gas-phase reaction ZnH(OEt) → ZnH(OH) + C2H4 by PBE0-D3(BJ) (remark: not checked against measurements) → ΔH‡ (298 K), one step 247.2 kJ/mol, single-step entropy of activation, ΔS‡, at 298 K and 1 bar 2 J/(mol K)
AlOF in the amorphous phase, reaction Al(CO)2* + 3 F* → Al vacancy + AlF3(CO)2(g) at a top Al atom (originally bonded to 4 F and 2 O), 1.39 nm² cell of a rebuilt version of the surface by HSE06-D3(BJ)//r2SCAN+rVV10 (remark: not checked against measurements; a state may be metastable; one site of one small amorphous model) → E$_{des}$(etch product) 3.15 eV
CO$_2$(a) → CO(a) + O(a) on the Ru(10$\bar{1}$5) facet by harmonic transition-state theory on RPBE//rev-vdW-DF2 → lg(k$_{fwd}$/s⁻¹) at 200 °C 7.5, lg(k$_{fwd}$/s⁻¹) at 300 °C 8.5, lg(k$_{fwd}$/s⁻¹) at 400 °C 9.2, log10(k$_{rev}$/s⁻¹) at 300 °C, per site at unit coverages -0.5, log10 γ at 300 °C, γ = reaction probability per gas-surface collision -6.3
Al$_3$Ru$_2$ (space group #139), Ru interstitial, interstitial void site, not a split interstitial, lowest-energy configuration found by PBEsol + dilute-defect thermodynamics with r2SCAN vibrations (remark: not checked against measurements; uses lower magnetic states in which it wasn't relaxed) → log10 of the equilibrium defect concentration per lattice site at 400 °C in the stoichiometric crystal -42.7, base-10 logarithm of the equilibrium number of defects per lattice site at 400 °C in off-stoichiometric material with 0.2 at.% excess aluminum -49.6, base-10 logarithm of the equilibrium number of defects per lattice site at 400 °C in off-stoichiometric material with 0.2 at.% excess ruthenium -35.9
bare Mo(110) versus amorphous HfO2 with 6.7 OH per nm², initial uptake of tetrakis(dimethylamido)hafnium after the inhibitor butylphosphonic acid (100 Pa; a full layer wherever it stays), precursor at 10 Pa by transition-state theory on rev-vdW-DF2//r2SCAN+rVV10 (no better than guessing on published processes) (remark: this method missed its lab check on sticking probabilities; first steps on ideal surfaces, not a film's selectivity; one patch of a glass that a learned potential made; this approach missed its lab check on selectivity; uptake on HfO2 is rough; uptake on Mo(110) may be too low) → log10(R_Mo(110)/R_HfO$_2$) for uptake at 150 °C -62.6, log10(R_Mo(110)/R_HfO$_2$) for uptake at 250 °C -50.3
Ga–As oxidation by H$_2$O$_2$(aq) in GaAs modeled as the Ga(OH)$_2$(H$_2$O)-AsH$_2$ cluster, 3 additional explicit water molecules, 1 M etchant, stepwise oxidation by r2SCAN-D4/SMD//B3LYP-D4 (remark: this method missed its lab check; B3LYP-D4 and ωB97M-V disagree, so the saddle may be misplaced; the metal has fewer neighbors than in many solids, so may react far more easily than its film; the metal may hold too few waters; ωB97M-V's barriers on metals are below measured ones) → ΔG‡(25 °C, largest rise from reactants or any earlier minimum) 63.5 kJ/mol, log10 of the pseudo-first-order Eyring rate constant per bond in s⁻¹ at 25 °C and 1 mol/L etchant 1.7
otherwise H-passivated 4H-SiC(000$\bar{1}$), reaction Cl* + H* → HCl(g) (recombinative desorption) at two neighbouring top atoms (C-Cl and C-H), slab model with a 0.98 nm² lateral cell by r2SCAN+rVV10 (remark: this method missed its lab check on barriers; its electronic state is in doubt; the saddle may be that of another motion) → ΔE‡ 3.32 eV, reverse barrier relative to an intermediate state 0.04 eV
diamond cubic Si, Cd interstitial, total magnetic moment 0 μB for q = +2 and 1 μB for q = +1 by DFT-HSE06 (remark: one charge is never the lowest (negative U); such values missed their lab check) → emission linewidth at 0 K for electron capture by the +2 charge state 0.04 eV, 0 K emission peak width (FWHM) for capture of a VBM hole by the +1 charge state 0.04 eV
Zn (space group #194), γ-line for a rigid shift of 1/3[$\bar{1}$2$\bar{1}$0] on the (10$\bar{1}$1) plane by PBEsol on r2SCAN geometries (remark: not checked against measurements) → unstable stacking-fault energy, also relaxed sideways 489 mJ/m²
Mo(PF$_2$)(PF$_3$)$_3$* → Mo(PF$_3$)$_3$* + PF$_2$* on Mo(110) by rev-vdW-DF2 (remark: this method missed its lab check) → E$_{TS}$ − E$_{IS}$, with the adsorbed reactant as initial state 0.68 eV
La_Zr at the 180° domain wall on (100) in polar orthorhombic ZrO$_2$ (space group Pca2_1), with the tetragonal pattern reversed and the polar layers in register, charge -1, defect at (0, 0, 0) of the non-polar parent's cell, one defect per 51 Å² of wall, wall moving with oxygen crossing the cation plane by LDA on r2SCAN+rVV10 geometries (remark: not checked against measurements; uncorrected for its images' field, which can attract the wall) → domain-wall step barrier through the defect, easier direction 0.017 eV, domain-wall step barrier through the defect, harder direction 0.226 eV, overall DW propagation barrier across the defect site (easier direction) 0.462 eV, ΔE$_{barrier}$ for the DW to pass the defect, overall, harder direction 0.519 eV
interstitial H near the interface of amorphous HfO2 on amorphous InGa3Zn2O8, 0.6 Å into the amorphous InGa3Zn2O8 from interface 2, bonded to 1 O at charge +1, bonded to 1 Ga + 1 Hf at charge -1, Fermi level at the VBM of amorphous InGa3Zn2O8, against H2 molecules by DFT-HSE06 (remark: one site in one model; not checked against measurements) → formation energy of the +1 charge state -3.03 eV, formation energy of the 0 charge state 2.56 eV, formation energy of the -1 charge state 3.65 eV
hydrogen interstitial defect in amorphous In-Ga-Sn oxide of metal composition In:Ga:Sn = 4:1:1, N = 155 atoms, sample 1 by DD-PBE0 (remark: a learned potential made the glass; the activation energy is too high, to judge by measurements) → minimax barrier for long-range diffusion starting at the lowest-energy site, charge state +1 1.48 eV
gas-phase dissociative electron attachment e⁻ + CHF=CH → CHF + CH⁻, parent molecule: 2-fluorovinyl radical by B2GP-PLYP-D3(BJ)//ωB97X-D3(BJ) (remark: not checked against measurements) → thermochemical threshold at 0 K 5.24 eV
reaction SiH$_2$Cl$_2$(g) + Si$_2$H$_6$(g) → SiH$_3$SiHCl$_2$(g) + SiH$_4$(g) by ωB97X-D3(BJ) → r(Si–H) of the reacting bond in the first reactant 1.47 Å, Si–H Mayer bond order in the first reactant (reacting bond) 0.94, Hirshfeld charge of Si in the first reactant 0.35 e, reacting Si–Si bond distance in reactant 2 2.33 Å, Mayer bond order of the reacting Si–Si bond in the second reactant 0.95, Hirshfeld stockholder charge on the Si atom where the second reactant reacts 0.2 e
fcc Cu, diffusion of Cu-site Pd via Cu vacancies, path: the lowest for long-range travel by RPBE (remark: a rival form or path lies close; the same calculation in PBEsol missed its lab check) → activation volume for migration (positive when the barrier increases with pressure) 1.2 Å³, biaxial strain sensitivity of the activation energy for migration, (111) plane, tension positive, signed minimum over orientations -32 meV/%, highest slope of migration energy vs. tensile biaxial strain in the (111) plane among hop orientations 7 meV/%, minimum strain derivative of the migration barrier over orientations, uniaxial stress along [100] (tensile strain positive) -57 meV/%, maximum strain derivative of the migration barrier over orientations, uniaxial stress along [100] (tensile strain positive) 26 meV/%
gas-phase ion-pair formation e⁻ + MoCpH → MoCp⁺ + H⁻ + e⁻ by B2GP-PLYP-D3(BJ)//ωB97X-D3(BJ) (remark: not checked against measurements; a ground state's spin is unsure) → thermochemical threshold at 0 K 8.30 eV
conversion of adsorbed MoO(NH) to adsorbed Mo(OH)N on Mo/N-terminated β-Mo$_2$N(001) by optB88-vdW//rev-vdW-DF2 (remark: the same calculation in rev-vdW-DF2 missed its lab check) → E$_{TS}$ − E$_{IS}$, with the adsorbed reactant as initial state 2.83 eV
the gas-phase dissociative ionization e⁻ + Ir(CO)(PF3) → Ir(PF3)⁺ + CO + 2 e⁻ by r2SCAN-D4//ωB97X-D3(BJ) (remark: not checked against measurements) → thermochemical threshold at 0 K 10.56 eV
reaction Ni(Me-amd)2(g) + 2/3 Si3H8(g) → NiSi2(s) + HMe-amd(g) + CH3NCCH2(g) + CH2NH(g) + 8/3 H2(g), HMe-amd: N,N'-dimethylacetamidine, Me-amd: N,N'-dimethylacetamidinate by ωB97M(2) with measured sublimation enthalpies and rev-vdW-DF2's formation energy of the solid (remark: the same calculation in ωB97M-V missed its lab check) → ΔH_298K for the reaction 0.56 eV
the aqueous cleavage of the Hf-N bond of Hf(NH2)3-NHHf(NH2)3 (a cluster model of a nitrogen-rich nitride of Hf) by H3PO4, 3 further explicit waters, etchant at 1 mol/L, a path on which the metal first binds the new group by LC-ωPBE-D3(BJ)/SMD//B3LYP-D4 (remark: this method missed its lab check; the change with temperature is unreliable; another path, with a much lower barrier, may be taken instead; the metal has fewer neighbors than in many solids, so may react far more easily than its film; the metal may hold too few waters; ωB97M-V's barriers on metals are below measured ones; forms with a further bridge, which can be much lower, were left out) → log10 of the pseudo-first-order Eyring rate constant per bond in s⁻¹ at 80 °C and 1 mol/L etchant 0.7, log10 of the pseudo-first-order Eyring rate constant per bond in s⁻¹ at 160 °C and 1 mol/L etchant 3.0
amorphous In-Ga oxide (In:Ga = 3:1), O atom (bonded to 4 In; to 3 In without the defect; 3.33 Å from the defect) at an O vacancy (charge +2; the missing O was bonded to 3 In and 1 Ga; nearest metals In at 2.4 Å, In at 2.4 Å, In at 2.7 Å, Ga at 3.0 Å and Ga at 3.5 Å) by DFT-r2SCAN (remark: not checked against measurements; a learned potential made the glass; includes a lasting rearrangement of the glass; without the cell's charged background, about 0.2 eV higher per unit of positive charge; with the core hole its sign may differ) → initial-state O 1s core-level binding energy shift relative to the O average in the defect-free film -0.04 eV, initial-state ΔBE(O 1s) vs. the same atom without the defect 0.08 eV
gaseous In(OMe), name: methoxoindium by PBE0-D3(BJ)//ωB97X-D3(BJ) (remark: not checked against measurements; more diffuse functions might bind the anion more) → adiabatic EA 0.22 eV, anion vertical detachment energy 0.27 eV
gas-phase reaction SeH(iBu) → SeH2 + Me2C=CH2 by transition-state theory on CCSD(T)//PBE0-D3(BJ) (remark: not checked against measurements) → log10 k$_{uni}$ (s⁻¹) in the high-pressure limit at 200 °C -15.8, log10 k$_{uni}$ (s⁻¹) in the high-pressure limit at 300 °C -10.6, log10 k$_{uni}$ (s⁻¹) in the high-pressure limit at 400 °C -6.8